At the r2SCAN level, the (10-10) surface of Mg3Y3IrPt2 [P-62m] (18.9 Å film) shows a mean density of states in a window of roughly ±0.2 eV centred on E_F of 0.659 states/eV per atom.
According to r2SCAN, a BaScAu(100) slab [P4/nmm] (t_film = 7.2 Å) has a mean density of states in a window of roughly ±0.2 eV centred on E_F of 1.562 states/eV per atom.
According to PBEsol, a Pd₈In(110) slab [I4/mmm] (t_film = 5.9 Å) has a mean density of states in a window of roughly ±0.2 eV centred on E_F of 1.384 states/eV per atom.
According to BEEF-vdW, the (11-20) surface of TiTa2Mo6 [P-31m] (7.7 Å film) has a mean density of states in a window of roughly ±0.2 eV centred on E_F of 0.926 states/eV per atom.